Calculated properties

bare Ru(0001), surface Ru atom (bonded to H and 9 Ru, and to C of the adsorbate; level with the adsorbate-free surface's top heavy atom; one of 2 alike) beside intact adsorbed Pt(MeCp)Me3, coverage 0.99 per nm²
functional: PBEsol ΔSCF on r2SCAN+rVV10 geometries
remark: its lab check passed, but had no case like this; partly dissociated, with a bond stretched by over 18%; at best metastable, as a reacted form is lower
Ru 3d5/2 core-level binding energy (CLBE, Fermi-level reference, aligned to one measured peak): 279.76 eV
E_B(Ru 3d5/2) − E_B(substrate Ru 3d5/2): -0.24 eV